First-principles data

NiMnPtO5 (P-1); r2SCAN+U; volume 10.2 Å³ per atom